Crystal, Space group, Case, Functional, Mg off-centering distance d_off [Å]
3C-SiC, "F-43m, #216", "Mg_Si, q = -2", r2SCAN, 0.00